Calculated properties

Ta6AlGe (Pm-3)
functional: r2SCAN meta-GGA
near-Fermi-level density of states (DOS, window half-width ≈ 0.2 eV): 1.196 states/eV per atom

CuNiH3 (Pm-3m, #221), in the LiNiH3 lattice
functional: MS1
magnetic moment: 0.00 Bohr magnetons per atom

TbCo2B2 (I4/mmm, #139)
functional: DFT (PBEsol)
remark: not the ground state
softest optical mode frequency at q = 0 (negative if unstable): 150.2 cm-1

In3N2 (C2/m, #12)
functional: r²SCAN+D3(BJ)
near-Fermi-level density of states (DOS, window half-width ≈ 0.4 eV): 0.117 states/eV per atom

Ba2MgTe2I2 (I4/mmm)
functional: DFT (PBEsol)
elastic modulus C13: 16.37 GPa
elastic modulus C33: 53.42 GPa
elastic modulus C44: 1.95 GPa
Poisson's ratio νH in the Hill approximation: 0.374

L10 VIr, -0.5% (100) biaxial strain
functional: DFT (PBEsol)
remark: without LO-TO splitting
maximum zone-center phonon frequency (no LO-TO splitting): 251 cm-1

Ti4Zn3Hg (I4/mmm)
functional: BEEF-vdW
calculated energy band gap: 0.00 eV

SrSn5 (P6/mmm, #191)
functional: HSE06 hybrid DFT
remark: doubtful
near-Fermi-level density of states (DOS, window half-width ≈ 0.2 eV): 0.368 states/eV per atom